Computed values

crystal & symmetry & case & theory & remark & result \\
\hline
FeBi2ScO6 & R3 & Cd substituting for Bi (site 2 of 2), 1 out of 6 & PBEsol & - & lattice constant a 5.598 Å; lattice parameter c 13.89 Å; avg. dopant–NN distance (6 neighbors) 2.383 Å; relative variation of the volume per atom -2.865 % \\
ordered Ba0.5Sr0.5ZrO3 & P4/mmm & - & HSE06@PBE & - & computed Eg 5.15 eV \\
α-germanium monoselenide & - & 2D sheet, layer count 3 & rev-vdW-DF2 & doubtful & cleaving energy 0.47 J/m² \\
Si3H & - & Al substituting for Si (site 2 of 3) in a sheet, 1 out of 24 & PBEsol & doubtful: the moment doesn't fit the electron count, so bands are partly filled on this k-mesh & cell spin magnetic moment 0.556 μB; max. atomic spin moment ms 0.043 μB \\
Nb2TaCN2 & P3m1 & Bi substituting for Nb (next to 6 N), 1 out of 8 & r2SCAN & - & lattice constant a 3.021 Å; lattice parameter c 8.696 Å; avg. dopant–NN distance (6 neighbors) 2.448 Å; relative variation of the volume per atom 3.673 % \\
InAlO3 & R32 & - & PBE & - & lattice constant a 5.240 Å; lattice parameter c 13.76 Å \\
YAgF4 & R-3m & (11-20) surface, 7.9 Å film & HSE06 & - & computed Eg^dir 4.738 eV \\
ordered Cs0.5K0.5Pt2Se3 & R3m & - & PBEsol & doubtful & ⟨ε∞⟩ 9.801; orientationally averaged refractive index in the long-wavelength limit 3.131 \\